Calculated properties

F3 Hg1 Tl1 [Pm-3m] / r2SCAN+rVV10 / magnetic moment: 0.0 Bohr magnetons per atom
Cl3 Cs1 Cu1 [P212121] / r2SCAN+rVV10 (remark: the magnetic order is undecided) / magnetic moment: 0.0 Bohr magnetons per atom